{"formula": "MoAl (100)", "sg": "No. 129", "case": "8.0 Å film", "xc": "HSEsol", "calculated band gap [eV]": 0.00}
{"formula": "Sr2Cu", "sg": "C2/m", "xc": "DFT (PBEsol)", "calculated band gap [eV]": 0.00}
{"formula": "CaInAs (110)", "sg": "No. 129", "case": "11.7 Å film", "xc": "hybrid DFT (HSE06)", "calculated band gap [eV]": 0.00}
{"formula": "TiP2O6F2", "sg": "No. 147", "case": "two-dimensional structure, 2 layers", "xc": "HSE06+D3", "calculated band gap [eV]": 4.88}
{"formula": "WFe2Al (110)", "sg": "No. 123", "case": "16.1 Å film", "xc": "HSEsol", "calculated band gap [eV]": 0.00}
{"formula": "LaHfNbN3", "sg": "P21/m", "case": "(100) surface, 5.6 Å film", "xc": "hybrid DFT (HSE06)", "calculated band gap [eV]": 0.00}
{"formula": "LiNbO3-type MgSnO3 (11-20)", "case": "5.3 Å film", "xc": "hybrid DFT (HSE06)", "calculated band gap [eV]": 3.01, "lab value": "MgSnO3 (phase not stated): optical gap = 3.38 eV (film, direct allowed, spray-deposited from 1:1 Mg:Sn solution, annealed at 500 C, Tauc plot)"}
{"formula": "Sr2MgIn2 (100)", "sg": "No. 127", "case": "11.9 Å film", "xc": "HISS", "calculated band gap [eV]": 0.00}